First-principles data

[DFT-r2SCAN] MgCuIn4 (I4/mcm), neutral V_Cu defect, 24-site supercell: avg. 1NN radial relaxation around the defect (+ outward, − inward) = -0.037 Å, largest host-atom relaxation distance = 0.052 Å
[DFT-r2SCAN] vanadium monoxide (P4/nmm): lattice constant a = 2.839 Å, unit-cell parameter c = 4.359 Å, mass per unit volume = 6.328 g/cm³, mean nearest-neighbor separation = 2.061 Å, minimum nearest-neighbour distance = 2.061 Å [measured: VO (cubic, defect NaCl type, Fm-3m): density = 5.76 g/cm³]
[DFT-HSE06] Nb2V2C3 (C2/m), (001) surface plane, 5.0 Å thick layer: work function φ = 3.98 eV
[PBEsol+DMFT] K5CoSeO2 (P4/mmm), As_Se defect, 1 out of 4: largest long-lived d-shell local moment in the paramagnetic state = 1.983 μB, maximum instantaneous local moment of a d shell = 2.098 μB
[DFT-r2SCAN] TiPdNiSn (F-43m), (110) surface plane, 8.8 Å thick layer: near-Fermi-level density of states (DOS, window half-width ≈ 0.2 eV) = 0.814 states/eV per atom
[DFT-HSE06] ZrVMoGe2 (Pmc21): polycrystalline longitudinal elastic wave velocity v_l = 6.149 km/s, transverse acoustic velocity v_T in polycrystalline form = 3.440 km/s, Debye temperature from elastic wave velocities = 452.4 K
[DFT-r2SCAN] Sc6In2O (Fm-3m): formation energy from the elements = -1.05 eV/atom
[MACE-MPA-0 (machine-learned potential)] Y3Pt2AuZn3 (P-62m): volume = 20.4 Å³/atom
[DFT (LDA)] AgCu4 (P4/nmm): near-Fermi-level density of states (DOS, window half-width ≈ 0.4 eV) = 0.297 states/eV per atom
[Hartree-Fock] TiN3Cl3 (P-1), neutral V_Cl defect (site 2 of 3), 28-site supercell: cell spin magnetic moment = 1 μB, highest spin moment of any atom = 0.821 μB
[DFT-r2SCAN] Pd3S (Cmcm), Ag substituting for Pd (9-fold site), 1 in 24: near-Fermi-level density of states (DOS, window half-width ≈ 0.4 eV) = 0.468 states/eV per atom
[DFT-HSE06] Cd2SeTe (Cm), (010) surface, 8.9 Å film: valence band maximum below the vacuum level = 6.02 eV
[SevenNet-l3i5 (machine-learned potential)] In3GaAsSb3 (R3m), (11-20) surface plane, 11.2 Å thick layer: surface energy = 0.32 J m-2
[rVV10] MgAu2F8 (C2/m), sheet, 2 layers: calculated minimum direct band gap = 1.682 eV
[DFT-HSE06] InGa3Sb4 (Pmm2), neutral In_Ga defect (site 1 of 2), 32-atom supercell, referenced to the pure elements (remark: doubtful: it includes the strain energy of another functional's geometry): formation energy = 0.15 eV
[DFT-r2SCAN] Zr3Ta2C5, (100) film, about 14 Å thick ({211} on the underlying cubic axes), with Mo for the outermost Ta: calculated E_g = 0.00 eV